crystal, space group, case, method, theoretical band gap [eV], measured
In₅P₄Sb, No. 44, -1.2% isotropic strain within the (100) plane, HISS+SOC, 1.19, -
Rb₃CsCl₈, No. 8, at the lattice parameters of CsRb₃Br₈, DSH, 5.47, -
InAlY₂O₆, No. 8, -3% isotropic strain within the (100) plane, r2SCAN+rVV10, 3.51, -
HgKCsSe₂, No. 119, -, HSE06, 0.95, -
Sc₂TeSe₃, No. 1, -1.5% isotropic strain within the (010) plane, LDA, 0.00, -
TeBr₃, No. 8, at p = 0.5 GPa, r2SCAN+D3(BJ), 2.33, -
MnEuSbF, No. 59, at p = 4.5 GPa, PBEsol, 0.00, -
B₄AsSb₃, No. 121, -, HSE06, 1.38, -
CuRu₃, No. 47, -, r2SCAN+SOC, 0.00, -
Al₂NaLiS₄, No. 82, -, PBE0, 5.56, -
Na₂KBP₂, No. 139, -, HSE06, 2.45, -
SnInAgTi, No. 47, -, HSE06, 0.00, -
AuCaSrSb, No. 216, +0.75% [100] uniaxial strain, GW (G0W0 from HSE06), 0.71, -
HfVCN, No. 119, -, PBEsol, 0.00, -
1T-HfS₂, No. 164, [11̄00]–[112̄0] shear strain: +3.6%, HSE06+D3(BJ), 1.77, unstrained HfS2 (P-3m1): band gap = 1.96 eV
Ga₂PdRu, No. 123, -, HSE06, 0.00, -